First-principles data

At the DFT-r2SCAN level, an O vacancy near the interface of amorphous HfO2 on amorphous InGaZnO4 (6.7 Å into the amorphous InGaZnO4 from interface 2, total charge +2, reaction: H in the O vacancy + H on a nearby anion → the vacancy + H2) (remark: one path at one site in one model; the H2 is bound to the site; the end is hardly a minimum; not checked against measurements) shows a reverse barrier of 0.01 eV.